initially bare Au(100), after adsorbing 8.9 H per nm² (1.34 nm² cell) was studied in r²SCAN+rVV10, where its ⟨q_Bader⟩ before modification, surface Au sites taking up 1 added H equals -0.05 e, its ⟨q_Bader⟩ after modification, surface Au coordinated by 1 added H equals 0.03 e, its mean interatomic distance, prior to modification, along the Au–Au back bonds that stay intact, for surface Au binding 1 added H equals 2.891 angstrom and its post-modification average Au–Au back-bond distance (unbroken bonds) at surface Au sites with 1 added H equals 2.895 angstrom.

Within r²SCAN+rVV10, initially bare GaAs(110), after adsorbing 8.9 HBr per nm² (1.35 nm² cell) (remark: a rebuilt layer, which a real surface needn't reach) is found to have a ⟨q_Bader⟩ before modification, surface Ga sites taking up 1 added Br of 0.71 e, a ⟨q_Bader⟩ after modification, surface Ga coordinated by 1 added Br of 0.94 e, an average initial length of the Ga–As back bonds left unbroken by the modification, for surface Ga atoms that bond to 1 added Br of 2.442 angstrom and a mean d(Ga–As) of intact back bonds, post-modification, surface Ga with 1 added Br of 2.442 angstrom.